Simulation summary

Compound  Case  Functional  Remark  Core-level Hf 4f7/2 binding-energy shift (relative to the substrate's own line) [eV]
HfO2(-111) (monoclinic, hydroxylated, 2.3 terminal OH + 2.3 bridging OH + 2.3 H2O per nm²)  surface Hf atom (bonded to 6 O, and to O of the adsorbate; 1.9 Å below the adsorbate-free surface's top heavy atom) beside reacted acetylacetone (enol) (split into C5H7O2 (on Hf) and H (on O)), adsorbed at a surface density of 0.76 × 10¹⁴ per cm²  HSE06 ΔSCF on r²SCAN+rVV10 geometries  its lab check passed, but had no case like this; other products may be lower; less sure for a transition metal in a compound  0.32